monoclinic Sc₈Cu₂Ga in C2/m by DFT-r2SCAN -> states at the Fermi level 0.78 per eV per atom
Fe10O11 in P-1 by r2SCAN+U shifted to the HSE06 gap -> calculated onset above band gap 0.02 eV, onset of direct absorption at 10 per μm 2.11 eV, direct absorption at 589 nm 8.9 per μm, efficiency of an ideal solar cell 0.5 μm thick by direct absorption 25.6 %